DFT results

According to PBE+D3(BJ), Bi₂OSr₄ (space group I4/mmm) has a calculated bandgap energy of 0.92 eV. According to r2SCAN, Ti2VTa2C5 (space group R-3m) (+1.5% biaxial strain in the (0001) plane) has an a of 3.129 Å, a cell length c of 37.23 Å, a crystal density of 8.975 g cm⁻³, a ⟨dNN⟩ of 2.182 Å, a shortest C–X distance (X in the first shell) of 2.144 Å and a longest C bond length in the first coordination shell of 2.225 Å. According to PBE, CaHgF4 (space group Cmmm) has a calculated bandgap energy of 2.48 eV. At the rSCAN level, Ti4CN (space group I-4m2) (-1% biaxial strain in the (001) plane) shows a calculated bandgap energy of 0.00 eV. At the PBE level, AsCa₂Fe₇P₃ (space group Pmn2₁) shows an a of 3.758 Å, a unit-cell parameter b of 9.452 Å and a cell length c of 10.55 Å. At the LDA level, Ca₂O₆SnZr (space group Fm-3m) (remark: doubtful: it includes the strain energy of another functional's geometry) shows a ΔEf of -3.04 eV/atom. At the PBE level, ordered SrHf₀.₅Ti₀.₅O₃ (space group Amm2) (-2% uniaxial strain along [010]) shows a mean atomic volume of 13.3 Å³ per atom. At the PBE+D3(BJ) level, AlBP2 (space group P-3m1) (at 0.5 GPa) shows a relative volume variation of -0.509 %. At the r²SCAN+rVV10 level, As₄In₂N₃Sb₃ (space group P3m1) shows a calculated bandgap energy of 0.00 eV. According to PBEsol, Al2GaP3 (space group P3m1) has a mean atomic volume of 20.6 Å³ per atom. According to HSE06@PBE, a 2D form of MoTe₂ (+3.6% biaxial strain in its plane) has an E_vac − E_VBM of 5.11 eV. At the PBEsol level, ordered Ga₀.₅Al₀.₅As (space group P3m1) (+4.5% biaxial strain in the (0001) plane) shows a mean atomic volume of 24.6 Å³ per atom. At the AM05 level, Co₅La (space group P6/mmm) (on the lattice of LaPt5) shows a spin polarisation of the electronic states near the Fermi level of -82.97 % and a highest spin moment of any atom of 1.723 Bohr magnetons. At the PBE+U level, Cs₄Mn₂O₅ (space group Cm) shows a ΔEf of -1.62 eV/atom. According to PBEsol, ordered CuIn₀.₅Al₀.₅O₂ (space group P2/m) has a conduction-band effective mass of 0.57 m0. According to PET-OMAD-S (machine-learned potential), rock-salt PbTe (space group Fm-3m) (+2% uniaxial strain along [001], other dimensions held) has a strain energy of 4.209 meV atom⁻¹ and an applied uniaxial stress (σ > 0 for tension) of 1.925 GPa. According to PBE, Co₇Mo₃Nb₂W (space group R3m) has a density of electronic states g(E) within roughly 0.4 eV on either side of the Fermi level of 1.181 states/eV per atom, a spin polarisation of the electronic states near the Fermi level of -6.67 % and a highest spin moment of any atom of 1.036 Bohr magnetons. At the PBE level, C₃NbTaTi (space group P-3m1) (P-3m1 order with 33% unlike pairs) (remark: doubtful: it includes the strain energy of another functional's geometry) shows an E − E(P3m1 ordering) of 0.048 meV atom⁻¹. According to r2SCAN, Ge₃LaRh (space group I4mm) (+2% biaxial strain in the (001) plane) has a density of electronic states g(E) within roughly 0.2 eV on either side of the Fermi level of 0.350 states/eV per atom, a strain energy of 8.407 meV atom⁻¹ and a mean in-plane stress σ∥ (positive = tensile) of 3.331 GPa. According to PBEsol+D3(BJ), Ga4Se3S (space group P3m1) (+2% uniaxial strain along [1-100], other dimensions held) has a conduction-band effective mass of 0.11 m0. At the LDA level, ordered Mg₀.₅Zn₀.₅O (space group P3m1) (+1.5% biaxial strain in the (0001) plane) shows a lowest optical phonon frequency at Γ (imaginary shown as negative) of 139.2 cm⁻¹, a mean high-frequency relative permittivity of 3.796 and a static refractive index n(0) averaged over directions of 1.948. At the PBE level, GaScO3 (space group R3c) (+1.6% uniaxial strain along [11-20]) shows a mean atomic volume of 11.1 Å³ per atom. At the PBE level, ordered PbHf₀.₅Zr₀.₅O₃ (space group R3m) (at 6 GPa) shows a conduction-band effective mass of 0.34 m0. According to PBEsol, ordered Sr₂AsCl₀.₂Br₀.₈ (space group R-3m) (remark: doubtful) has a conduction-band effective mass of 0.41 m0. At the PBEsol level, L21 Au₂InLu shows a density of electronic states g(E) within roughly 0.2 eV on either side of the Fermi level of 0.419 states/eV per atom and a Fermi-surface average of vF of 9.049 10⁵ m/s. When unstrained B2Mn (AlB2 type, P6/mmm) is measured, the saturation moment per atom is 0.0833 μB (bulk magnetic measurements). According to LDA, B₂Mn (space group P6/mmm) (-3% biaxial strain in the (0001) plane) has a total magnetic moment per atom of 0.00 μ_B/atom. According to PBE+D3(BJ), ordered GaTe₀.₅Se₀.₅ (space group P-6m2) (-1% biaxial strain in the (0001) plane) has a conduction-band effective mass of 0.08 m0. According to MACE-MPA-0 (machine-learned potential), CuAu-ordered GaAlN2 (space group P-4m2) has an elastic constant C44 of 156.5 GPa. According to PET-OMAD-S (machine-learned potential), B₂NP (space group P3m1) has a G_VRH of 161.8 GPa, a Young's modulus (Voigt–Reuss–Hill average) of 387.4 GPa, an elastic constant C11 of 378.6 GPa, an elastic constant C12 of 83.35 GPa, an elastic constant C13 of 108.9 GPa and an elastic constant C33 of 618.4 GPa. At the LDA level, CHfN₂Nb₂ (space group P3m1) (-1.5% biaxial strain in the (0001) plane) shows a calculated bandgap energy of 0.00 eV. At the PBE level, HfO₃Sn (space group I4/m) shows a hole effective mass (harmonic mean over directions) of 1.049 m0. According to r2SCAN, In₃NSb₂ (space group P3m1) has a crystal density of 5.923 g cm⁻³, a ⟨dNN⟩ of 2.507 Å, an a of 4.258 Å, a cell length c of 10.75 Å and an average Sb-site bond length (4 nearest neighbors) of 2.773 Å.